DFT results

α-quartz silica, complex formed by the hydrogen interstitial and a sulfur-for-oxygen substitution, charge state -1; r2SCAN; Bader charge of Si (one atom 4.5 Å from the defect's centre): 3.23 e; Bader charge of O (one atom 4.7 Å from the defect's centre): -1.62 e